Crystal, Case, Theory, Remark, E_act (adsorbed reactants → TS) [eV], Transition state energy ETS referenced to the non-interacting reactants [eV], Reverse barrier height measured from the adsorbed product state [eV], Overall ΔE‡ including the desorption step (greatest rise from any state to any that follows it) [eV]
α-cristobalite SiO2(101) with a single-silanol density of 4.9 nm⁻², "reaction O-H* + SiH3(NEt2) → O-SiH3* + HNEt2 (first ligand exchange), simulation cell of area 1.63 nm²", HSE06-D3(BJ)//r2SCAN+rVV10, r2SCAN+rVV10 missed its lab check on barriers, 0.31, -0.53, 0.88, 0.72